Calculated properties

[Ba(H2SiO4)(H2O)8]⁰(aq), distorted capped square antiprismatic, singlet, ligand bound by 1 O, protonated at O ×2; ligand, in any protonation state: silicate by B3LYP-D4/C-PCM with no outer waters → Ba–O bond distance to the ligand 2.719 Å, shortest Ba–Ow bond distance 2.804 Å, longest Ba–OH2 bond length 2.964 Å